Cd3In [#221], DFT-r2SCAN optimised crystal structure by HSE06 (remark: the lattice has imaginary phonons at 295 K in one or more functionals) -> average carrier speed at the Fermi level 17.1 ×10⁵ m/s
BaOs2P2 [#139], DFT-r2SCAN optimised crystal structure by r2SCAN -> average carrier speed at the Fermi level 5.24 ×10⁵ m/s
Y3InC [#221], DFT-r2SCAN optimised crystal structure by r2SCAN with spin–orbit coupling (remark: its Fermi surface is small, so slight doping could change this greatly) -> average carrier speed at the Fermi level 2.74 ×10⁵ m/s
MoSn2 [#180], DFT-r2SCAN optimised crystal structure by r2SCAN with spin–orbit coupling -> average carrier speed at the Fermi level 3.59 ×10⁵ m/s
CaPdAl [Pbcm], r2SCAN structure, axes c < a < b by PBEsol -> average carrier speed at the Fermi level 5.70 ×10⁵ m/s
Ag5Pb2O6 [#162], DFT-r2SCAN optimised crystal structure by r2SCAN -> average carrier speed at the Fermi level 5.96 ×10⁵ m/s
LaAg2 [#74], structure optimized with r2SCAN, axes chosen so that c > b > a by r2SCAN with spin–orbit coupling -> average carrier speed at the Fermi level 4.57 ×10⁵ m/s
1T-hafnium ditelluride [#164], DFT-r2SCAN optimised crystal structure by r2SCAN with spin–orbit coupling (remark: without dispersion, so weakly bound layers or chains may lie too far apart; it has a gap, or nearly one, in some functional, so may be no metal; the lattice has imaginary phonons at 295 K in one or more functionals) -> average carrier speed at the Fermi level 4.31 ×10⁵ m/s